First-principles data

Formula	Symmetry	System	Method	Electron affinity (EA) [eV]
La3AuS6	P-1	(110) surface, 3.6 Å film	EV93	3.69
Na3LaCl6	R-3	(10-10) surface, 8.1 Å film	mBEEF	3.63